Relaxed structures from a DFT study of interstitial N near the interface of amorphous HfO2 on amorphous In3GaZn2O8

They can include metastable forms and reference structures, such as a clean host or a free molecule. Learned potentials proposed many of the starting structures, and made any amorphous part.

A periodic cell (Ga10Hf40In30NO160Zn20, net moment 1 μB), relaxed in r2SCAN:
261
Lattice="11 0 0 0 11 0 0 0 26.6804" pbc="T T T"
In 1.745 9.192 0.243
O 4.259 5.683 0.272
O 5.067 0.008 0.568
Ga 0.824 4.016 0.744
O 3.456 8.159 0.757
In 9.623 1.754 0.934
O 10.547 5.357 0.929
Zn 5.158 1.952 1.136
O 0.426 7.727 1.132
N 6.928 5.203 1.448
Zn 6.954 7.481 1.448
O 7.476 9.571 1.478
O 8.873 7.293 1.574
In 9.672 9.346 1.791
O 0.584 2.538 1.89
In 4.801 9.408 1.925
O 0.732 10.133 1.91
In 1.888 0.881 2.001
O 1.956 4.917 2.053
In 3.761 6.254 2.176
O 5.947 4.847 2.265
In 8.871 5.233 2.34
Zn 7.183 0.264 2.353
O 3.565 2.108 2.424
Ga 0.774 6.383 2.394
O 9.228 0.354 2.518
O 6.321 2.051 2.743
O 9.163 3.152 2.678
O 5.395 7.491 2.778
O 3.138 10.344 2.959
O 2.187 7.21 3.306
Zn 2.857 3.617 3.374
O 5.787 10.476 3.579
O 10.553 5.817 3.667
In 1.608 9.129 3.734
Zn 4.338 0.765 3.775
Zn 5.67 3.583 3.805
Zn 7.962 2.261 3.882
In 10.938 3.339 3.935
O 10.331 9.007 3.887
O 4.232 4.875 4.125
O 0.724 1.214 4.191
O 7.946 5.663 4.248
In 10.029 0.033 4.546
In 5.808 6.613 4.723
In 9.312 7.32 4.722
O 8.078 0.631 4.979
O 1.74 3.66 4.982
O 7.341 8.066 4.967
O 3.617 1.428 5.397
O 6.925 3.116 5.403
In 6.666 9.901 5.399
O 9.689 3.525 5.593
Ga 8.085 4.619 5.794
O 3.982 6.981 5.835
O 1.905 9.162 5.801
In 1.611 1.501 6.129
In 2.767 5.234 6.064
O 6.358 5.438 6.37
O 4.773 9.782 6.42
O 10.781 0.142 6.519
O 9.925 8.073 6.552
Ga 3.429 8.504 6.646
Ga 4.287 0.515 6.858
In 7.668 1.455 6.915
Zn 5.512 3.606 6.93
Zn 0.383 9.267 6.988
O 7.502 10.394 7.24
O 8.919 5.424 7.28
O 1.099 5.595 7.293
O 5.633 1.633 7.407
O 3.812 4.215 7.512
In 10.603 4.081 7.607
O 2.735 0.474 7.805
O 0.857 2.387 7.91
Ga 9.156 7.151 7.904
O 9.069 2.389 8.046
Zn 6.439 6.087 8.15
O 2.973 8.161 8.443
In 10.377 0.655 8.541
O 7.556 7.604 8.72
O 6.387 4.104 8.792
Zn 1.424 6.695 8.873
O 0.578 9.815 8.88
In 7.079 9.74 9.13
O 10.437 7.062 9.23
Zn 5.464 1.365 9.444
Zn 2.122 2.127 9.361
In 2.692 10.045 9.437
In 4.351 4.493 9.56
O 4.96 10.45 9.582
O 7.326 1.198 9.725
O 10.049 4.311 9.746
O 5.317 6.449 9.742
O 9.124 10.075 9.72
In 8.057 3.37 9.758
O 4.022 2.486 9.884
O 2.657 5.676 10.137
Ga 10.569 8.826 10.256
O 10.471 1.293 10.489
In 3.694 7.421 10.618
O 2.305 0.596 10.719
Ga 9.801 5.963 10.75
O 1.3 7.913 10.758
In 6.974 7.09 11.049
O 8.001 5.304 11.147
O 6.606 9.12 11.134
O 1.664 3.075 11.154
In 8.614 0.606 11.266
O 9.166 7.708 11.286
O 3.491 9.225 11.54
In 10.633 3.108 11.623
Ga 5.122 10.172 11.571
Zn 0.781 0.424 11.848
O 8.524 2.741 11.768
In 3.563 1.999 11.941
O 4.045 4.143 12.055
In 2.04 4.913 12.052
O 10.863 5.295 12.148
O 10.829 9.73 12.053
O 5.424 0.938 12.217
O 5.232 6.859 12.444
In 1.353 8.371 12.798
Zn 8.083 4.283 12.897
O 8.059 10.704 13.013
O 10.791 1.522 13.137
In 9.119 8.813 13.079
Ga 4.975 5.197 13.206
O 2.256 6.514 13.429
O 2.587 1.024 13.542
O 5.181 9.889 13.641
O 6.398 4.189 13.736
O 1.198 3.924 13.903
O 10.665 7.588 13.91
Zn 5.803 8.058 13.937
O 7.661 7.66 13.953
Hf 6.354 0.446 14.197
Zn 3.365 10.409 14.342
O 9.256 4.658 14.381
Hf 0.062 5.67 14.37
Zn 9.774 0.732 14.69
Hf 1.165 2.069 14.674
O 2.249 8.803 14.691
O 5.201 1.969 15.042
O 4.322 5.342 14.961
O 8.065 0.442 15.379
Hf 3.104 6.987 15.374
O 0.472 10.961 15.366
Zn 8.291 6.748 15.496
O 4.875 8.005 15.648
O 10.414 2.443 15.662
Hf 5.825 3.933 15.712
O 1.506 5.856 15.93
O 2.453 2.432 16.204
O 10.011 6.007 16.244
O 5.828 10.796 16.151
O 7.492 2.831 16.324
O 6.97 5.474 16.337
O 3.097 10.777 16.29
Hf 9.255 3.921 16.388
Hf 1.355 9.764 16.654
Hf 4.336 1.266 16.817
O 7.632 7.975 16.996
Hf 5.792 8.96 17.174
Hf 7.775 0.949 17.303
O 4.693 3.43 17.303
O 2.494 7.856 17.3
O 10.793 8.325 17.367
O 0.092 4.12 17.598
O 9.466 10.706 17.639
Hf 0.618 6.452 17.682
Hf 1.971 3.338 17.899
O 8.603 4.662 18.192
O 5.928 1.298 18.295
O 9.199 2.081 18.271
Hf 7.064 6.041 18.311
Hf 9.02 8.832 18.305
O 5.295 7.405 18.398
O 4.479 9.909 18.52
O 7.208 10.048 18.502
O 1.275 10.688 18.463
O 3.346 1.924 18.658
O 2.164 5.18 18.731
O 0.864 2.142 19.113
Hf 10.457 0.57 19.228
O 5.969 4.844 19.326
Hf 3.582 8.155 19.346
Hf 5.228 3.027 19.417
Hf 10.01 3.681 19.425
O 10.648 5.875 19.504
O 8.325 7.207 19.465
O 1.454 7.716 19.726
O 9.993 9.497 19.977
Hf 5.887 10.708 20.026
Hf 2.485 0.677 20.057
O 6.801 2.443 20.497
Hf 1.501 5.775 20.635
O 3.606 6.591 20.643
O 4.493 1.03 20.714
O 9.799 1.943 20.716
O 8.678 4.509 20.724
O 2.697 9.706 20.716
O 5.07 9.052 20.913
O 0.623 0.186 20.994
O 0.458 3.991 21.032
O 4.272 3.692 21.117
Hf 9.264 6.353 21.125
Hf 0.683 9.077 21.176
O 7.316 10.659 21.386
O 2.282 1.923 21.697
O 0.072 6.979 21.875
Hf 7.469 3.471 21.994
Hf 0.304 2.141 22.07
O 8.001 7.609 22.094
Hf 4.379 5.496 22.195
O 6.393 5.191 22.387
O 2.241 5.626 22.517
Hf 4.129 2.134 22.631
Hf 3.885 9.134 22.585
Hf 8.175 9.524 22.673
O 1.937 8.564 22.813
O 10.19 9.394 22.784
O 4.177 0.025 23.132
O 8.844 5.353 23.081
O 6.164 2.34 23.248
O 8.858 2.597 23.297
O 4.768 7.37 23.268
O 4.009 4.04 23.59
O 0.586 0.647 23.72
O 0.409 3.225 23.813
Hf 7.254 6.567 23.81
Hf 1.323 6.855 23.802
O 7.259 8.626 24.285
O 8.593 10.902 24.275
Hf 9.696 4.185 24.549
O 3.192 1.832 24.56
Hf 7.481 1.703 24.696
Hf 10.493 10.217 24.681
O 6.12 0.158 24.936
O 10.924 5.875 24.898
O 3.716 9.197 24.899
O 5.737 5.784 24.984
O 2.777 6.295 25.011
O 0.571 8.467 25.236
Hf 4.12 0.121 25.293
Hf 1.151 1.863 25.261
O 8.008 3.507 25.508
O 8.407 6.243 25.502
Hf 3.838 4.24 25.56
Hf 4.446 7.345 25.595
Hf 7.281 9.869 26.075
O 10.833 0.521 26.203
O 10.572 3.082 26.193
O 9.293 9.112 26.215
O 5.289 3.047 26.255
O 2.142 3.483 26.267
Zn 6.668 4.65 26.301
Hf 10.045 7.078 26.347
O 2.372 0.277 26.52
O 6.001 8.291 26.588
O 7.904 0.932 26.661

A periodic cell (Ga10Hf40In30NO160Zn20, charge +3), relaxed in r2SCAN:
261
Lattice="11 0 0 0 11 0 0 0 26.6804" pbc="T T T"
In 1.77 9.206 0.198
O 4.434 5.554 0.265
O 4.243 0.077 0.634
O 3.55 8.184 0.604
Ga 0.811 4.124 0.739
In 9.616 1.887 0.885
O 10.466 5.526 0.91
N 6.289 9.11 0.938
O 7.168 10.01 1.028
Zn 4.879 1.845 1.129
O 0.343 7.864 1.137
O 6.971 5.602 1.673
In 9.893 9.435 1.756
O 0.887 10.303 1.798
O 1.931 5.098 1.941
O 0.483 2.719 1.979
In 3.679 6.418 1.983
In 4.369 9.58 2.171
O 8.75 7.68 2.28
O 9.161 0.325 2.382
Zn 5.954 4.156 2.404
In 8.913 5.31 2.375
Ga 0.744 6.499 2.39
In 1.71 1.079 2.47
O 3.479 2.215 2.534
O 6.29 2.287 2.525
Zn 7.233 0.518 2.643
Zn 6.91 7.487 2.615
O 9.035 3.221 2.733
O 5.054 7.704 2.985
O 2.166 7.438 3.128
Zn 3.002 3.884 3.386
O 4.597 5.029 3.448
O 2.979 10.537 3.377
O 5.7 10.679 3.504
O 10.576 5.891 3.672
In 1.516 9.177 3.935
O 10.383 9.211 3.943
Zn 4.308 1.023 3.961
Zn 7.712 2.63 4.035
In 10.919 3.538 4.036
O 0.592 1.355 4.317
O 7.933 5.642 4.292
In 9.861 0.179 4.574
In 9.206 7.447 4.577
O 7.12 8.091 4.657
O 7.884 0.715 4.821
O 1.804 3.978 4.835
In 5.465 6.54 4.844
In 6.521 9.902 5.364
O 3.466 1.408 5.59
O 6.982 3.125 5.735
O 9.694 3.644 5.663
O 3.63 6.893 5.786
Ga 8.018 4.705 5.921
O 1.765 9.208 5.957
In 1.497 1.181 6.31
In 2.495 5.202 6.374
O 6.258 5.544 6.422
O 4.66 9.689 6.366
O 10.604 0.072 6.537
O 9.748 7.964 6.503
Ga 3.286 8.451 6.714
Ga 4.199 0.399 6.995
In 7.577 1.428 6.993
Zn 5.432 3.549 6.969
Zn 0.163 9.167 7.048
O 7.45 10.343 7.153
O 5.533 1.544 7.442
O 8.748 5.31 7.514
O 0.884 5.568 7.531
O 3.779 4.224 7.589
In 10.503 3.977 7.723
O 2.652 0.272 7.932
Ga 9.08 7.066 7.941
O 0.821 2.29 7.96
O 9.047 2.324 8.082
Zn 6.336 6.042 8.264
O 2.879 8.054 8.447
In 10.277 0.591 8.61
O 7.479 7.585 8.733
O 6.296 4.056 8.822
O 0.447 9.764 8.886
Zn 1.403 6.728 9.056
In 6.987 9.684 9.093
O 10.354 7.054 9.277
Zn 2.069 1.974 9.431
Zn 5.396 1.311 9.496
In 2.571 9.808 9.595
O 4.94 10.378 9.569
O 7.272 1.189 9.661
In 4.29 4.446 9.659
O 9.012 10.042 9.721
In 7.991 3.367 9.775
O 10.018 4.238 9.828
O 3.948 2.422 9.908
O 5.263 6.398 9.884
O 2.61 5.654 10.257
Ga 10.458 8.807 10.294
O 10.407 1.212 10.554
O 1.276 8.029 10.746
O 2.274 0.47 10.785
Ga 9.774 5.922 10.783
O 7.98 5.273 11.149
In 6.988 7.085 11.07
In 3.729 7.221 11.087
In 8.489 0.571 11.248
O 1.625 2.969 11.219
O 6.614 9.105 11.159
O 9.143 7.675 11.35
In 10.582 3.038 11.644
O 3.514 9.171 11.623
Ga 5.128 10.132 11.574
O 8.466 2.689 11.769
Zn 0.73 0.394 11.893
In 3.553 1.917 11.972
O 4.05 4.086 12.064
In 2.014 4.798 12.127
O 10.773 9.71 12.107
O 5.429 0.89 12.206
O 10.852 5.262 12.178
O 5.35 6.792 12.556
In 1.33 8.368 12.823
Zn 8.054 4.239 12.877
O 8.023 10.695 13.016
In 9.112 8.814 13.132
O 10.806 1.507 13.205
Ga 4.991 5.109 13.234
O 2.566 6.596 13.203
O 2.615 1.016 13.62
O 6.397 4.077 13.734
O 5.223 9.868 13.685
O 10.693 7.534 13.904
O 1.202 3.923 13.961
O 7.699 7.642 14.002
Zn 5.856 8.052 14.016
Hf 6.409 0.389 14.23
O 9.198 4.611 14.382
Hf 10.975 5.609 14.358
Zn 3.402 10.373 14.353
Zn 9.832 0.685 14.737
Hf 1.187 2.034 14.73
O 2.256 8.771 14.707
O 5.194 1.913 15.044
O 4.351 5.265 14.988
Hf 3.18 6.951 15.316
O 8.175 0.197 15.419
O 0.569 0.001 15.467
Zn 8.277 6.707 15.526
O 10.392 2.409 15.715
Hf 5.857 3.851 15.705
O 4.905 7.989 15.698
O 1.491 5.905 15.792
O 5.907 10.779 16.202
O 2.448 2.385 16.298
O 7.532 2.684 16.268
O 9.996 5.938 16.258
O 3.225 10.682 16.313
Hf 9.204 3.882 16.372
O 7.037 5.361 16.351
Hf 1.44 9.693 16.671
Hf 4.378 1.229 16.814
O 7.682 7.924 17.011
Hf 5.891 8.943 17.244
Hf 7.85 0.83 17.292
O 4.823 3.368 17.349
O 2.566 7.741 17.259
O 10.871 8.243 17.313
O 0.036 4.038 17.622
Hf 0.634 6.339 17.596
O 9.628 10.663 17.841
Hf 1.829 3.133 18.015
O 8.569 4.544 18.217
O 5.989 1.258 18.283
Hf 7.032 5.962 18.338
O 5.316 7.298 18.343
Hf 9.133 8.729 18.283
O 9.031 1.955 18.545
O 7.321 10.017 18.463
O 1.783 10.275 18.546
O 2.175 5.051 18.643
O 3.361 1.863 18.689
O 4.733 9.791 18.781
Hf 3.517 8.111 19.121
O 0.702 1.881 19.163
Hf 5.236 2.95 19.388
Hf 9.958 3.618 19.428
O 8.334 7.104 19.4
O 6.048 4.755 19.5
O 10.687 5.863 19.459
Hf 10.07 0.437 19.688
O 1.516 7.646 19.693
Hf 2.592 0.478 20.01
O 10.1 9.155 20.048
Hf 6.272 10.99 20.089
O 6.795 2.163 20.527
Hf 1.62 5.728 20.533
O 3.726 6.609 20.501
O 4.572 0.986 20.708
O 8.717 4.505 20.787
O 3.048 9.534 20.798
O 8.265 10.888 20.806
O 0.582 3.983 20.888
O 0.695 0.033 20.966
O 9.727 2.079 21.021
Hf 9.383 6.355 21.047
O 4.264 3.637 21.066
Hf 0.856 8.963 21.188
O 2.356 1.866 21.594
O 6.037 9.687 21.652
O 0.231 6.894 21.865
O 8.1 7.656 21.924
Hf 0.463 2.241 22.006
Hf 7.539 3.309 21.961
Hf 4.519 5.456 22.006
O 6.519 5.078 22.397
O 2.412 5.571 22.413
Hf 8.313 9.594 22.352
Hf 4.131 2.146 22.576
Hf 4.217 9.169 22.554
O 10.36 9.303 22.748
O 2.143 8.496 22.855
O 4.056 0.089 23.13
O 8.989 5.537 23.095
O 4.991 7.266 23.084
O 6.105 2.294 23.207
O 0.6 0.795 23.555
O 4.16 4.103 23.569
Hf 7.317 6.661 23.59
O 8.554 2.814 23.653
O 0.316 3.304 23.747
Hf 1.426 6.789 23.656
O 8.838 10.838 24.02
O 7.34 8.732 24.074
Hf 10.83 10.256 24.534
O 3.204 1.985 24.602
Hf 9.617 4.302 24.613
O 4.167 9.123 24.728
O 0.063 5.85 24.891
O 5.953 6.001 25.021
O 2.91 6.206 24.959
O 6.065 0.292 25.141
Hf 7.018 2.252 25.076
Hf 3.99 0.115 25.179
Hf 1.076 1.98 25.17
O 0.643 8.353 25.162
Hf 3.853 4.136 25.508
O 8.497 6.463 25.454
Hf 4.47 7.265 25.453
Hf 7.701 10.155 25.483
O 1.982 10.76 25.522
O 8.013 3.852 25.891
O 10.766 0.704 26.098
O 5.351 2.911 26.2
O 10.61 3.248 26.2
Hf 10.218 7.145 26.172
O 2.156 3.468 26.323
O 9.418 9.187 26.28
O 8.039 1.108 26.427
Zn 7.021 5.396 26.469
O 6.324 8.498 26.524

A periodic cell (Ga10Hf40In30NO160Zn20, charge +2, net moment 1 μB), relaxed in r2SCAN:
261
Lattice="11 0 0 0 11 0 0 0 26.6804" pbc="T T T"
O 7.856 0.981 0.065
In 1.818 9.177 0.138
O 4.402 5.487 0.202
O 7.142 7.219 0.347
O 3.622 8.177 0.543
O 4.096 0.199 0.59
Ga 0.79 4.094 0.745
O 10.437 5.489 0.907
In 9.6 1.854 0.976
Zn 4.853 1.936 1.055
O 0.433 7.804 1.095
O 6.71 9.709 1.197
O 6.945 5.123 1.645
O 0.967 10.293 1.725
In 10.027 9.401 1.785
O 1.962 5.075 1.9
O 0.514 2.674 1.97
In 3.791 6.437 1.954
In 4.62 9.65 1.976
Zn 7.197 0.394 2.158
O 9.184 0.23 2.441
In 1.816 1.042 2.428
In 8.833 5.309 2.361
Ga 0.795 6.468 2.387
O 8.878 7.649 2.355
O 3.505 2.283 2.503
O 6.217 2.127 2.604
Zn 7.093 8.273 2.619
Zn 5.909 3.999 2.71
O 9.058 3.168 2.766
O 5.231 7.733 2.858
O 2.243 7.352 3.145
O 3.135 10.501 3.256
Zn 2.947 3.923 3.358
O 4.563 5.068 3.512
O 5.842 10.67 3.543
O 10.613 5.811 3.638
Zn 4.48 1.058 3.85
Zn 7.735 2.383 3.979
In 10.923 3.519 4.004
In 1.752 9.143 3.959
O 10.599 9.172 3.954
O 0.666 1.344 4.274
O 7.96 5.694 4.302
In 9.976 0.115 4.574
In 9.327 7.425 4.561
O 7.267 8.213 4.645
In 5.68 6.592 4.72
O 1.822 3.905 4.893
O 8.051 0.703 4.972
In 6.634 9.996 5.398
O 3.554 1.404 5.471
O 7.033 3.111 5.656
O 9.769 3.676 5.685
O 3.838 6.891 5.806
Ga 8.079 4.676 5.871
O 1.913 9.071 5.996
In 1.585 1.388 6.24
In 2.607 5.239 6.314
O 6.31 5.526 6.363
O 4.77 9.706 6.414
O 10.773 0.103 6.537
O 9.832 8.015 6.482
Ga 3.463 8.411 6.762
Ga 4.252 0.435 6.898
Zn 5.493 3.573 6.887
In 7.652 1.465 7.005
Zn 0.287 9.196 7.019
O 7.527 10.374 7.222
O 5.589 1.558 7.413
O 3.822 4.181 7.55
O 8.786 5.362 7.47
O 0.985 5.621 7.482
In 10.557 4.048 7.705
O 2.712 0.379 7.859
O 0.884 2.377 7.948
Ga 9.121 7.125 7.901
O 9.118 2.346 8.101
Zn 6.472 6.027 8.193
O 3.051 8.089 8.548
In 10.372 0.611 8.585
O 7.529 7.621 8.712
O 6.376 4.037 8.773
O 0.548 9.767 8.892
Zn 1.401 6.715 9.047
In 7.051 9.715 9.12
O 10.377 7.075 9.249
Zn 5.439 1.325 9.445
Zn 2.114 2.079 9.424
In 2.656 9.967 9.506
In 4.38 4.442 9.605
O 4.945 10.407 9.598
O 7.312 1.183 9.686
O 9.098 10.06 9.732
In 8.054 3.37 9.77
O 10.068 4.277 9.813
O 5.373 6.373 9.8
O 4.01 2.442 9.914
O 2.7 5.658 10.196
Ga 10.526 8.811 10.287
O 10.475 1.252 10.532
In 3.787 7.371 10.689
O 2.311 0.541 10.772
Ga 9.806 5.949 10.77
O 1.278 7.918 10.753
O 8.011 5.286 11.139
In 7.011 7.09 11.085
O 6.605 9.105 11.142
O 1.669 3.026 11.2
In 8.575 0.592 11.25
O 9.166 7.693 11.336
O 3.499 9.175 11.599
Ga 5.128 10.149 11.587
In 10.637 3.074 11.657
O 8.525 2.71 11.767
Zn 0.773 0.402 11.881
In 3.59 1.955 11.979
O 4.074 4.099 12.065
In 2.068 4.865 12.078
O 10.838 9.707 12.085
O 5.449 0.901 12.232
O 10.892 5.289 12.158
O 5.264 6.839 12.48
In 1.387 8.357 12.803
Zn 8.097 4.264 12.87
O 8.052 10.696 13.003
In 9.142 8.818 13.121
O 10.814 1.495 13.193
Ga 5.01 5.161 13.197
O 2.323 6.506 13.405
O 2.626 1.019 13.607
O 6.425 4.137 13.71
O 5.226 9.871 13.678
O 1.212 3.902 13.921
O 7.679 7.637 13.945
O 10.699 7.582 13.924
Zn 5.823 8.036 13.986
Hf 6.42 0.39 14.22
O 9.267 4.647 14.347
Hf 0.071 5.655 14.338
Zn 3.409 10.38 14.36
Zn 9.841 0.687 14.742
Hf 1.194 2.048 14.71
O 2.276 8.775 14.722
O 5.208 1.923 15.024
O 4.367 5.285 14.962
Hf 3.158 6.928 15.349
O 8.178 0.205 15.419
O 0.568 0.002 15.471
Zn 8.283 6.73 15.488
O 10.399 2.416 15.708
Hf 5.866 3.869 15.673
O 4.895 7.998 15.688
O 1.511 5.831 15.878
O 7.546 2.704 16.247
O 10.009 5.973 16.236
O 5.907 10.796 16.205
O 2.439 2.393 16.297
Hf 9.219 3.913 16.323
O 7.026 5.392 16.316
O 3.234 10.695 16.318
Hf 1.445 9.693 16.659
Hf 4.373 1.258 16.801
O 7.664 7.941 16.994
Hf 5.869 8.944 17.243
Hf 7.826 0.842 17.291
O 4.835 3.371 17.321
O 2.534 7.74 17.278
O 10.854 8.268 17.309
O 10.994 4.04 17.629
Hf 0.593 6.356 17.608
O 9.597 10.689 17.871
Hf 1.786 3.128 18.015
O 8.547 4.567 18.162
O 5.966 1.259 18.293
Hf 7.005 5.974 18.314
O 5.278 7.309 18.322
Hf 9.113 8.75 18.277
O 7.303 10.031 18.481
O 1.827 10.253 18.539
O 8.964 1.95 18.595
O 3.339 1.883 18.688
O 2.125 5.037 18.681
O 4.744 9.783 18.833
Hf 3.465 8.146 19.138
O 0.683 1.873 19.178
Hf 5.218 2.963 19.376
Hf 9.902 3.626 19.415
O 8.26 7.144 19.421
O 5.989 4.782 19.464
O 10.629 5.892 19.462
O 1.466 7.669 19.733
Hf 9.953 0.423 19.768
Hf 2.521 0.503 20.006
O 10.077 9.172 20.022
Hf 6.219 10.972 20.105
Hf 1.548 5.737 20.537
O 3.701 6.647 20.501
O 6.751 2.176 20.55
O 4.522 0.975 20.706
O 8.605 4.529 20.686
O 2.973 9.562 20.82
O 0.486 4.003 20.91
O 8.189 10.845 20.912
O 0.622 0.043 20.976
O 9.649 2.111 21.048
O 4.202 3.627 21.025
Hf 9.298 6.362 21.044
Hf 0.764 8.977 21.225
O 2.292 1.861 21.641
O 5.979 9.676 21.729
O 0.134 6.921 21.892
Hf 7.584 3.294 21.968
Hf 4.487 5.44 21.965
Hf 0.4 2.254 22.052
O 8.065 7.65 22.05
O 6.477 5.048 22.369
O 2.36 5.584 22.389
Hf 8.074 9.604 22.541
Hf 4.11 2.135 22.55
Hf 4.107 9.157 22.576
O 10.15 9.385 22.784
O 2.053 8.498 22.867
O 8.95 5.353 23.004
O 4.003 0.085 23.118
O 4.85 7.231 23.131
O 6.11 2.265 23.221
O 4.1 4.074 23.501
O 0.387 0.781 23.591
O 8.626 2.682 23.619
Hf 7.334 6.522 23.654
Hf 1.363 6.766 23.657
O 0.34 3.304 23.779
O 7.221 8.584 24.297
O 8.546 10.82 24.275
O 3.166 1.989 24.581
Hf 9.581 4.271 24.647
Hf 10.588 10.251 24.607
O 4.068 9.107 24.732
O 0.064 5.802 24.904
Hf 7.15 2.002 24.977
O 5.923 5.853 24.983
O 2.834 6.132 24.951
O 0.536 8.356 25.144
Hf 3.914 0.119 25.171
O 5.986 0.21 25.181
Hf 1.003 1.913 25.2
O 8.583 6.26 25.331
Hf 4.433 7.19 25.337
Hf 3.768 4.066 25.436
O 1.901 10.795 25.502
O 7.962 3.675 25.799
Hf 7.44 9.979 25.863
O 5.377 2.925 26.114
O 10.645 0.672 26.15
O 10.561 3.198 26.221
Hf 10.198 7.087 26.187
O 2.107 3.402 26.317
O 9.325 9.104 26.364
Zn 6.522 4.774 26.519
N 6.4 7.919 26.479
